crystal, symmetry, case, method, result, measured
VHf2NbC4, "Pmmm, #47", -3% biaxial strain in the (001) plane, r2SCAN, volume 10.8 Å3/atom, -
kalsilite (KAlSiO4), P63, -1% biaxial strain in the (11-20) plane, HSE06@PBE, calculated E_gap 6.34 eV, -
cotunnite HfO2, Pnma, -1.5% biaxial strain in the (100) plane, HSE06@PBE, calculated E_gap 4.98 eV, "HfO2 (phase not stated): band gap 5.6 eV (approximate, gate dielectric)"
Au5Ag, "P2/m, #10", +2.4% biaxial strain in the (001) plane, PET-OMAD-S (machine-learned potential), volume 17.2 Å3/atom, -